First-principles data

Zr4RuCu [P4/mmm] by SevenNet-0 (machine-learned potential) (remark: without LO-TO splitting) -> highest zone-center phonon 144 cm-1